* MoCrC2 [P-3m1, No. 164]: DFT (LDA) volume per atom 9.1 Å³ per atom